Calculated properties

crystal  case  theory  remark  surface-normal component of the infrared intensity per cell [km/mol]
SiO<sub>2</sub>(101) (α-cristobalite, 4.9 single silanols/nm²)  band of the scissor of CH2 bonded to C and N (mixed with the antisymmetric deformation of CH3 bonded to C; one mode per cell) at the reacting site before the step O-Hf(NEtMe)(OH)2* + H2O → O-Hf(OH)3* + HNEtMe (earlier: Hf(NEtMe)4 binds at O-H and loses NEtMe as HNEtMe, then H2O replaces the grafted group's NEtMe with OH, releasing HNEtMe (twice)), 1.6 nm² cell  rev-vdW-DF2  not checked against measurements  0.7